compound	symmetry	system	experiment	method	result
γ-Mg2GeO4	-	-	a = 8.225 Å (spinel), density 4.389 g/cm³ (spinel, single crystal, 298 K)	DFT-HSE06	a 8.241 Å; ρ 4.397 g/cc; ⟨d_NN⟩ 1.859 Å; average distance from Ge to its 4 nearest neighbors 1.777 Å
zirconium titanium palladium oxide ZrTi2PdO	I4/mcm	-	-	DFT-r2SCAN	a 5.625 Å; c lattice constant 9.265 Å
intermetallic LaNiCu2	P63/mmc	point defect Y_La, 12.5% Y	-	DFT-r2SCAN	a 4.138 Å; c lattice constant 9.603 Å; average distance from the dopant site to its 14 nearest neighbors 3.134 Å; volumetric strain based on volume per atom -1.121 %
Ruddlesden–Popper Sn2Ba3O7	-	point defect Fe_Sn, 1 in 4	-	DFT-r2SCAN	a 4.123 Å; c lattice constant 21.32 Å; average distance from the dopant site to its 6 nearest neighbors 1.979 Å; volumetric strain based on volume per atom -2.343 %
Zn2PN3	Cmc21	point defect Sn_Zn, 1 in 12	-	DFT-HSE06	a 9.437 Å; length of lattice vector b 5.535 Å; c lattice constant 4.970 Å; average distance from the dopant site to its 4 nearest neighbors 2.325 Å; volumetric strain based on volume per atom 3.200 %
Si6Ge5Sn	Pm	point defect Al_Si (site 4 of 6), 1 in 24	-	DFT-r2SCAN	a 6.906 Å; length of lattice vector b 3.981 Å; c lattice constant 9.778 Å; average distance from the dopant site to its 4 nearest neighbors 2.447 Å; volumetric strain based on volume per atom 0.549 %
copper aluminum telluride CuAlTe2	Pm	-	CuAlTe2 (chalcopyrite, I-42d): density 5.5 g/cm³	r2SCAN+D3(BJ)	a 4.089 Å; length of lattice vector b 4.080 Å; c lattice constant 6.275 Å; ρ 5.484 g/cc; ⟨d_NN⟩ 2.630 Å; β (conventional cell) 90.90 deg
ordered InP0.75As0.25	P3m1	point defect Zn_In (site 4 of 8), 1 in 24	-	DFT-r2SCAN	a 4.179 Å; c lattice constant 27.63 Å; average distance from the dopant site to its 4 nearest neighbors 2.431 Å; volumetric strain based on volume per atom -1.107 %